Calculated properties

indium gold antimonide In$_3$AuSb$_4$ [I$\bar{4}$2m] | PBEsol | theoretical band gap 0.00 eV
Ba$_2$InO$_3$Cl [P4/nmm] | HSE06+BSE | refractive index at 589 nm with excitons 2.068